Calculated properties

Calculations on an oxygen vacancy close to the interface between amorphous SiO2 and (-201) β-Ga2O3 (1.0 Å into the β-Ga2O3 from interface 1, at a site bonded to 3 Ga + 1 Si) with r2SCAN (remark: one site in one model; one charge is only metastable; not converged with the cell's size; the same calculation in HSE06 missed its lab check) yield a (+2/+1) charge-state transition level above the valence-band edge of β-Ga2O3 of 3.03 eV.
With r2SCAN, we obtain for C on O's site near the interface of amorphous Al2O3 on β-Ga2O3(-201) (3.4 Å into β-Ga2O3 from interface 1) (remark: one site in one model; a metastable level in HSE06; includes a wider rearrangement of the stack; an unsure charge correction; the same calculation in HSE06 missed its lab check) a (+3/+2) charge-state transition level above the valence-band edge of β-Ga2O3 of 1.56 eV.